Computed values

formula	symmetry	case	theory	remark	surface energy [J/m²]
Ca2CuAl3 intermetallic	P63/mmc	(10-10) surface plane, 9.7 Å film	GGA-PBEsol	-	0.94
K5AuI4 (potassium gold iodide)	I4/mmm	(110) surface plane, 13.9 Å film	SevenNet-l3i5+D3(BJ) (machine-learned potential)	-	0.16
Fr2WOCl5	I4mm	(100) surface plane, 10.7 Å film	HISS	doubtful: it includes the strain energy of another functional's geometry	0.09
HfTi2O	Cmmm	(100) surface, 9.2 Å film	HSE06	doubtful: it includes the strain energy of another functional's geometry	2.02
MgCdZnTe3 (magnesium cadmium zinc telluride)	Imm2	(010) surface plane, 4.5 Å film	LDA	doubtful: it includes the strain energy of another functional's geometry	0.37
Mo2Sb3	C2/m	(100) surface, 17.8 Å film	r2SCAN+SOC	doubtful: it includes the strain energy of another functional's geometry	0.59
VPtGa	I4mm	(100) surface, 9.7 Å film	PET-OMat-S (machine-learned potential)	-	1.91
Zr2PdGa intermetallic	P4/mmm	(110) surface plane, 4.3 Å film	HSE06	doubtful: it includes the strain energy of another functional's geometry	1.56